1. MgNi3H6 [R-3m, rhombohedral]: r2SCAN meta-GGA mass loss as H2 in the first decomposition step 1.46 %